DFT results

| Formula | Space group | Case | Functional | Result |
|---|---|---|---|---|
| Ni$_{3}$InAl$_{2}$ | P4/mmm | Ni diffusing interstitially, path: the easiest | r²SCAN on a learned potential's paths | activation barrier for hopping 0.22 eV |
| Cu$_{2}$InGaS$_{4}$ | I-4 | (101)-oriented surface, top layer Cu, then S and Cu, from the bulk band edges | HSE | valence band maximum below the vacuum level 5.94 eV |